DFT results

Calculations on Sc2Fe3Be [P63/mmc] with DFT-r2SCAN yield a calculated band gap of 0.00 eV.
Calculations on calcium thallium arsenide (Ca3TlAs) [Cmcm, orthorhombic] with DFT-r2SCAN yield a mass density of 4.17 g/cc, an atomization energy per atom of 3.06 eV/atom and a density of states at the Fermi level of 0.24 per eV per atom.